At the r²SCAN+rVV10 level, the band of the O-H stretch of weakly hydrogen-bonded OH bonded to Si (the lower in wavenumber of 2 such; one mode per cell) at the reacting site before the step O-H* + Ru(EtCp)(dmpd) → O-Ru(EtCp)* + Hdmpd (dmpd = 2,4-dimethylpentadienyl) on Q³ α-cristobalite SiO2(101) surface (4.9 SiOH nm⁻²) (simulation cell of 1.6 nm²) shows a mean length of the stretching bonds of 0.968 Å, a Cartesian force constant between the bond's two atoms (along the bond) of 47.1 eV/Å² and a hydrogen-bond length from H to O of 2.30 Å.